When an isolated neutral Si–Ag atom pair (lowest electronic state found) is calculated with scalar-relativistic r2SCAN, the energy of the HOMO with the atoms 1.8 Å apart is -4.59 eV, the energy of the HOMO with the atoms 2 Å apart is -4.56 eV and the energy of the HOMO with the atoms 2.2 Å apart is -4.57 eV.
When an isolated neutral Ge–Hg atom pair (lowest electronic state found) is calculated with scalar-relativistic r2SCAN, the energy of the HOMO with the atoms 2.4 Å apart is -4.63 eV.
We ran scalar-relativistic r2SCAN on an isolated neutral O–Cd atom pair (lowest electronic state found) and found that its energy of the HOMO with the atoms 0.2 Å apart is -6.70 eV, its energy of the HOMO with the atoms 0.25 Å apart is -5.96 eV, its energy of the HOMO with the atoms 0.3 Å apart is -5.69 eV, its energy of the HOMO with the atoms 0.35 Å apart is -5.91 eV, its energy of the HOMO with the atoms 0.4 Å apart is -6.59 eV and its energy of the HOMO with the atoms 0.45 Å apart is -6.81 eV.
When an isolated pair of neutral Ti and Ru atoms (lowest electronic state found) is calculated with scalar-relativistic r2SCAN, the energy of the HOMO with the atoms 0.25 Å apart is -7.36 eV, the energy of the HOMO with the atoms 0.3 Å apart is -5.90 eV, the energy of the HOMO with the atoms 0.35 Å apart is -5.88 eV, the energy of the HOMO with the atoms 0.4 Å apart is -4.92 eV, the energy of the HOMO with the atoms 0.45 Å apart is -4.06 eV and the energy of the HOMO with the atoms 0.5 Å apart is -2.03 eV.
We ran scalar-relativistic r2SCAN on an isolated neutral Br–Ba atom pair (lowest electronic state found) and found that its energy of the HOMO with the atoms 1.3 Å apart is -2.72 eV, its energy of the HOMO with the atoms 1.4 Å apart is -2.10 eV, its energy of the HOMO with the atoms 1.5 Å apart is -2.25 eV, its energy of the HOMO with the atoms 1.6 Å apart is -2.65 eV, its energy of the HOMO with the atoms 1.8 Å apart is -2.69 eV and its energy of the HOMO with the atoms 2 Å apart is -2.71 eV.
When an isolated neutral Pb–Bi atom pair (lowest electronic state found) is calculated with scalar-relativistic r2SCAN, the energy of the HOMO with the atoms 1.6 Å apart is -4.40 eV, the energy of the HOMO with the atoms 1.8 Å apart is -4.98 eV, the energy of the HOMO with the atoms 2 Å apart is -5.46 eV, the energy of the HOMO with the atoms 2.2 Å apart is -5.55 eV, the energy of the HOMO with the atoms 2.4 Å apart is -5.25 eV and the energy of the HOMO with the atoms 2.6 Å apart is -4.96 eV.
We ran scalar-relativistic r2SCAN on an isolated neutral Sc–Ru atom pair (lowest electronic state found) and found that its energy of the HOMO with the atoms 0.6 Å apart is -2.19 eV, its energy of the HOMO with the atoms 0.7 Å apart is -3.05 eV, its energy of the HOMO with the atoms 0.8 Å apart is -3.29 eV, its energy of the HOMO with the atoms 0.9 Å apart is -3.21 eV, its energy of the HOMO with the atoms 1 Å apart is -3.14 eV and its energy of the HOMO with the atoms 1.1 Å apart is -3.04 eV.
When an isolated neutral Ti–Sb atom pair (lowest electronic state found) is calculated with scalar-relativistic r2SCAN, the energy of the HOMO with the atoms 1.2 Å apart is -4.19 eV, the energy of the HOMO with the atoms 1.3 Å apart is -4.21 eV, the energy of the HOMO with the atoms 1.4 Å apart is -3.52 eV, the energy of the HOMO with the atoms 1.5 Å apart is -3.75 eV, the energy of the HOMO with the atoms 1.6 Å apart is -4.19 eV and the energy of the HOMO with the atoms 1.8 Å apart is -3.95 eV.
When an isolated pair of neutral Na and Sn atoms (lowest electronic state found) is calculated with scalar-relativistic r2SCAN, the energy of the HOMO with the atoms 1.2 Å apart is -4.14 eV, the energy of the HOMO with the atoms 1.3 Å apart is -4.11 eV, the energy of the HOMO with the atoms 1.4 Å apart is -4.08 eV, the energy of the HOMO with the atoms 1.5 Å apart is -4.06 eV, the energy of the HOMO with the atoms 1.6 Å apart is -4.06 eV and the energy of the HOMO with the atoms 1.8 Å apart is -4.10 eV.
When an isolated neutral Cu–Ru atom pair (lowest electronic state found) is calculated with scalar-relativistic r2SCAN, the energy of the HOMO with the atoms 0.7 Å apart is -3.88 eV, the energy of the HOMO with the atoms 0.8 Å apart is -3.92 eV, the energy of the HOMO with the atoms 0.9 Å apart is -3.95 eV, the energy of the HOMO with the atoms 1 Å apart is -3.97 eV, the energy of the HOMO with the atoms 1.1 Å apart is -3.99 eV and the energy of the HOMO with the atoms 1.2 Å apart is -4.03 eV.
When an isolated neutral Pd–Hg atom pair (lowest electronic state found) is calculated with scalar-relativistic r2SCAN, the energy of the HOMO with the atoms 1.5 Å apart is -4.26 eV, the energy of the HOMO with the atoms 1.6 Å apart is -4.25 eV, the energy of the HOMO with the atoms 1.8 Å apart is -4.43 eV, the energy of the HOMO with the atoms 2 Å apart is -4.55 eV, the energy of the HOMO with the atoms 2.2 Å apart is -4.55 eV and the energy of the HOMO with the atoms 2.4 Å apart is -4.49 eV.
We ran scalar-relativistic r2SCAN on an isolated neutral S–Cu atom pair (lowest electronic state found) and found that its energy of the HOMO with the atoms 0.5 Å apart is -2.40 eV, its energy of the HOMO with the atoms 0.6 Å apart is -6.86 eV, its energy of the HOMO with the atoms 0.7 Å apart is -6.75 eV, its energy of the HOMO with the atoms 0.8 Å apart is -6.77 eV, its energy of the HOMO with the atoms 0.9 Å apart is -6.86 eV and its energy of the HOMO with the atoms 1 Å apart is -6.41 eV.